DFT results

With r2SCAN, we obtain for SbGaP<sub>2</sub> [P3m1, No. 156] (at 6 GPa) a D(E) averaged from about 0.2 eV below to about 0.2 eV above E<sub>F</sub> of 0.192 states/eV per atom and an average Fermi velocity of 5.420 10⁵ m/s. Calculations on Cd2PF [R-3m] with r2SCAN yield a D(E) averaged from about 0.2 eV below to about 0.2 eV above E<sub>F</sub> of 0.147 states/eV per atom. With PW91, we obtain for tin silicide (SnSi<sub>2</sub>) [I4<sub>1</sub>/amd, No. 141] (remark: doubtful) a D(E) averaged from about 0.2 eV below to about 0.2 eV above E<sub>F</sub> of 0.338 states/eV per atom. With LDA, we obtain for tetragonal RuSnSr2O6 [I4/m] a D(E) averaged from about 0.2 eV below to about 0.2 eV above E<sub>F</sub> of 0.480 states/eV per atom, a degree of spin polarisation around E<sub>F</sub> of -91.94 % and a maximum local spin moment of 1.363 μB. With rev-vdW-DF2, we obtain for 1T-TiTe2 [P-3m1] (-2.4% biaxial strain in the (0001) plane) a D(E) averaged from about 0.2 eV below to about 0.2 eV above E<sub>F</sub> of 0.506 states/eV per atom, an average Fermi velocity of 4.537 10⁵ m/s, an E<sub>strain</sub> of 9.642 meV per atom and an avg. in-plane stress (+ = tension) of -2.432 GPa. With PBEsol, we obtain for the Pt-Cu-Al compound PtCu<sub>3</sub>Al<sub>6</sub> [Pm, No. 6] (-1% [001] uniaxial strain) a D(E) averaged from about 0.2 eV below to about 0.2 eV above E<sub>F</sub> of 0.262 states/eV per atom, an E<sub>strain</sub> of 0.767 meV per atom and a σ (uniaxial, tension positive) of -1.626 GPa. With PBEsol, we obtain for ScLi<sub>5</sub>N<sub>2</sub>Te [P4/mmm, No. 123] (remark: doubtful) a D(E) averaged from about 0.2 eV below to about 0.2 eV above E<sub>F</sub> of 0.070 states/eV per atom. With r²SCAN+rVV10, we obtain for NiCoGeSi [P2<sub>1</sub>, No. 4] (under biaxial strain of -1% in the (010) plane) a D(E) averaged from about 0.2 eV below to about 0.2 eV above E<sub>F</sub> of 0.445 states/eV per atom. Calculations on lanthanum titanium manganese sulfide (La<sub>2</sub>TiMnS<sub>6</sub>) [Fm-3m, No. 225] with PBEsol yield a D(E) averaged from about 0.2 eV below to about 0.2 eV above E<sub>F</sub> of 0.429 states/eV per atom and a maximum local spin moment of 2.690 μB. With PBEsol, we obtain for Co2NiSi6 [P-3m1] (+2.4% biaxial strain in the (11-20) plane) a D(E) averaged from about 0.2 eV below to about 0.2 eV above E<sub>F</sub> of 0.253 states/eV per atom. Calculations on the Zr-Ag-Cu compound Zr<sub>4</sub>AgCu [C2/m, No. 12] (+2.25% [010] uniaxial strain) with r2SCAN yield a D(E) averaged from about 0.2 eV below to about 0.2 eV above E<sub>F</sub> of 0.606 states/eV per atom, an E<sub>strain</sub> of 3.322 meV per atom and a σ (uniaxial, tension positive) of 2.346 GPa. Calculations on titanium tantalum silicide (TiTaSi<sub>4</sub>) [F222, No. 22] (-2.4% [100] uniaxial strain) with PBEsol yield a D(E) averaged from about 0.2 eV below to about 0.2 eV above E<sub>F</sub> of 0.281 states/eV per atom. With LAK, we obtain for ZrTaW2N4 [P2/m] (at 2.5 GPa) a D(E) averaged from about 0.2 eV below to about 0.2 eV above E<sub>F</sub> of 0.472 states/eV per atom. With PBEsol, we obtain for La2FeCoSi2 [P-4m2] (remark: doubtful: the average over energy may be far from the value at the Fermi level itself, and can even change the other way) a D(E) averaged from about 0.2 eV below to about 0.2 eV above E<sub>F</sub> of 0.482 states/eV per atom. With PBEsol, we obtain for TaRu2Al [P4/mmm] a D(E) averaged from about 0.2 eV below to about 0.2 eV above E<sub>F</sub> of 0.241 states/eV per atom and an average Fermi velocity of 4.504 10⁵ m/s. Calculations on ReWS<sub>2</sub>Te<sub>2</sub> [P-6m2, No. 187] with PBE+D3(BJ) yield a D(E) averaged from about 0.2 eV below to about 0.2 eV above E<sub>F</sub> of 0.385 states/eV per atom. Calculations on In<sub>2</sub>BSb<sub>3</sub> [Imm2, No. 44] with r²SCAN+D4 yield a D(E) averaged from about 0.2 eV below to about 0.2 eV above E<sub>F</sub> of 0.046 states/eV per atom. Calculations on Ti<sub>2</sub>Sr<sub>2</sub>Sb<sub>2</sub>OF<sub>2</sub> [I4/mmm, No. 139] (under biaxial strain of +1.5% in the (001) plane) with WC yield a D(E) averaged from about 0.2 eV below to about 0.2 eV above E<sub>F</sub> of 0.411 states/eV per atom. Calculations on tin zinc selenide (Sn<sub>4</sub>ZnSe<sub>5</sub>) [I4/mmm, No. 139] (at 1 GPa) with PBEsol yield a D(E) averaged from about 0.2 eV below to about 0.2 eV above E<sub>F</sub> of 0.107 states/eV per atom. Calculations on indium suboxide [Pn-3m, No. 224] with MS2 yield a D(E) averaged from about 0.2 eV below to about 0.2 eV above E<sub>F</sub> of 0.452 states/eV per atom. Calculations on cadmium cobalt oxide (CdCoO<sub>2</sub>) [R-3m, No. 166] (ε<sub>biax</sub> = -3.6% in the (11-20) plane, all other strains zero) with PBEsol yield a D(E) averaged from about 0.2 eV below to about 0.2 eV above E<sub>F</sub> of 0.897 states/eV per atom, an average Fermi velocity of 0.947 10⁵ m/s, a degree of spin polarisation around E<sub>F</sub> of -94.66 %, a maximum local spin moment of 2.440 μB and an avg. in-plane stress (+ = tension) of -16.34 GPa. Calculations on tantalum molybdenum nitride (TaMoN<sub>2</sub>) [P-3m1, No. 164] with PW91 yield a D(E) averaged from about 0.2 eV below to about 0.2 eV above E<sub>F</sub> of 0.390 states/eV per atom. With PBEsol, we obtain for ordered Zr<sub>0.5</sub>Ti<sub>0.5</sub>N [R-3m, No. 166] (under biaxial strain of +3% in the (0001) plane) a D(E) averaged from about 0.2 eV below to about 0.2 eV above E<sub>F</sub> of 0.378 states/eV per atom, an E<sub>strain</sub> of 26.42 meV per atom and an avg. in-plane stress (+ = tension) of 13.07 GPa. Calculations on BaIn2Al2 [Imm2] (+1.2% biaxial strain in the (001) plane) with PBEsol yield a D(E) averaged from about 0.2 eV below to about 0.2 eV above E<sub>F</sub> of 0.290 states/eV per atom, an E<sub>strain</sub> of 1.902 meV per atom and an avg. in-plane stress (+ = tension) of 0.978 GPa. Calculations on Cu<sub>3</sub>GeO<sub>4</sub> [Cm, No. 8] (at the lattice parameters of Sn<sub>3</sub>GeO<sub>4</sub>) with rVV10 yield a D(E) averaged from about 0.2 eV below to about 0.2 eV above E<sub>F</sub> of 0.773 states/eV per atom, a degree of spin polarisation around E<sub>F</sub> of 2.53 % and a maximum local spin moment of 0.090 μB. Calculations on TaZrSiGe [Pmm2, No. 25] with LDA yield a D(E) averaged from about 0.2 eV below to about 0.2 eV above E<sub>F</sub> of 0.440 states/eV per atom. Calculations on strontium mercury chloride (SrHgCl<sub>3</sub>) [R3c, No. 161] with r2SCAN yield a D(E) averaged from about 0.2 eV below to about 0.2 eV above E<sub>F</sub> of 0.397 states/eV per atom. With PBEsol, we obtain for ordered Zr<sub>0.5</sub>Ti<sub>0.5</sub>Se<sub>2</sub> [P2/m, No. 10] (under biaxial strain of -2.4% in the (100) plane) (remark: doubtful) a D(E) averaged from about 0.2 eV below to about 0.2 eV above E<sub>F</sub> of 0.204 states/eV per atom. Calculations on TaWMoN3 [P3m1] (+2% biaxial strain in the (0001) plane) with PBE yield a D(E) averaged from about 0.2 eV below to about 0.2 eV above E<sub>F</sub> of 0.490 states/eV per atom, an E<sub>strain</sub> of 15.49 meV per atom and an avg. in-plane stress (+ = tension) of 11.91 GPa. Calculations on MnCoSn2O6 [R3] (-3.6% biaxial strain in the (0001) plane, other dimensions held) with PBEsol yield a D(E) averaged from about 0.2 eV below to about 0.2 eV above E<sub>F</sub> of 0.565 states/eV per atom, a degree of spin polarisation around E<sub>F</sub> of 97.01 %, a maximum local spin moment of 4.081 μB, an E<sub>strain</sub> of 42.71 meV per atom and an avg. in-plane stress (+ = tension) of -17.45 GPa. Calculations on the Ta-W compound TaW<sub>2</sub> [I4/mmm, No. 139] (at the lattice parameters of TaNi<sub>2</sub>) with AM05 yield a D(E) averaged from about 0.2 eV below to about 0.2 eV above E<sub>F</sub> of 0.471 states/eV per atom and an average Fermi velocity of 7.973 10⁵ m/s. With LDA, we obtain for the Ru-Co-Ni compound RuCoNi<sub>2</sub> [C2/m, No. 12] (at the lattice parameters of FeCoNi<sub>2</sub>) (remark: doubtful) a D(E) averaged from about 0.2 eV below to about 0.2 eV above E<sub>F</sub> of 1.478 states/eV per atom.